First-principles data

Compound; Space group; Functional; avg. NN distance (Ta) [Å]
ordered TlTa0.5Nb0.5OBr4; P1; rev-vdW-DF2; 1.840